We ran PET-OMat-S (machine-learned potential) on CrPt2CoO4 (P-1) (+0.8% biaxial strain in the (010) plane) and found that its elastic strain energy is 1.830 meV per atom and its avg. in-plane stress (+ = tension) is 3.252 GPa.